{"formula": "NbTi₂S₂Se₄", "sg": "P3m1", "xc": "r2SCAN+D3(BJ)", "DOS near E_F (about ±0.2 eV) [states/eV per atom]": 0.398}
{"formula": "SrLaRu2Ge2", "sg": "P4mm", "case": "+2.25% shear strain between [100] and [001]", "xc": "HSE06", "DOS near E_F (about ±0.2 eV) [states/eV per atom]": 0.582, "E(ε) − E(0) [meV/atom]": 0.986, "stress in shear [GPa]": 0.612}
{"formula": "PrScSb", "sg": "I4/mmm", "xc": "r2SCAN", "DOS near E_F (about ±0.2 eV) [states/eV per atom]": 1.300, "spin polarization P close to the Fermi level [%]": 86.51, "max. atomic spin moment m_s [Bohr magnetons]": 2.347}
{"formula": "Pd₃In₂Sn₃", "sg": "R3̄m", "xc": "LDA", "DOS near E_F (about ±0.2 eV) [states/eV per atom]": 0.349}
{"formula": "MnPt4Li3", "sg": "Pmmm", "xc": "HSE06", "DOS near E_F (about ±0.2 eV) [states/eV per atom]": 0.244, "spin polarization P close to the Fermi level [%]": -4.64, "max. atomic spin moment m_s [Bohr magnetons]": 4.392}
{"formula": "MoPd₅", "sg": "P6̄2m", "xc": "MS-B86bl", "DOS near E_F (about ±0.2 eV) [states/eV per atom]": 0.988}
{"formula": "VPtTe4", "sg": "P2/m", "case": "on the lattice of TaPtTe4", "xc": "rev-vdW-DF2", "DOS near E_F (about ±0.2 eV) [states/eV per atom]": 0.603, "spin polarization P close to the Fermi level [%]": 48.49, "max. atomic spin moment m_s [Bohr magnetons]": 1.585}
{"formula": "Hg3Ag", "sg": "Pmm2", "case": "on the lattice of Au3Ag", "xc": "LDA", "DOS near E_F (about ±0.2 eV) [states/eV per atom]": 0.225}
{"formula": "Cd₄Sb₂S", "sg": "I4/mmm", "xc": "r2SCAN+D3(BJ)-ATM+SOC", "DOS near E_F (about ±0.2 eV) [states/eV per atom]": 0.323}
{"formula": "Hg2Zn2S3Te", "sg": "P4mm", "xc": "r2SCAN", "DOS near E_F (about ±0.2 eV) [states/eV per atom]": 0.139}
{"formula": "CoGa₂", "sg": "P4/mmm", "xc": "HSE06", "DOS near E_F (about ±0.2 eV) [states/eV per atom]": 0.345, "Fermi-surface average of v_F [10⁵ m/s]": 8.455}
{"formula": "CrAs₂Se₆", "sg": "R3", "xc": "rev-vdW-DF2+SOC", "DOS near E_F (about ±0.2 eV) [states/eV per atom]": 0.524, "max. atomic spin moment m_s [Bohr magnetons]": 2.472, "maximum absolute local orbital moment [Bohr magnetons]": 0.014}
{"formula": "HfTiCoIn", "sg": "P4mm", "case": "uniaxially strained by -2% along [110]", "xc": "r2SCAN", "DOS near E_F (about ±0.2 eV) [states/eV per atom]": 0.790, "Fermi-surface average of v_F [10⁵ m/s]": 2.698, "spin polarization P close to the Fermi level [%]": 4.03, "max. atomic spin moment m_s [Bohr magnetons]": 1.210}
{"formula": "Ga5N3As2", "sg": "R3m", "case": "on the lattice of Ga5N3P2", "xc": "r2SCAN", "DOS near E_F (about ±0.2 eV) [states/eV per atom]": 0.047}
{"formula": "NiCu₂", "sg": "C2/m", "case": "at 16 gigapascals", "xc": "HISS", "DOS near E_F (about ±0.2 eV) [states/eV per atom]": 0.297}
{"formula": "LaTa₂Ge₂", "sg": "I4/mmm", "case": "biaxially strained by +1.5% in the (100) plane, cell otherwise fixed", "xc": "PBEsol", "DOS near E_F (about ±0.2 eV) [states/eV per atom]": 0.342, "E(ε) − E(0) [meV/atom]": 7.324, "average in-plane normal stress (+ tensile, − compressive) [GPa]": 3.881}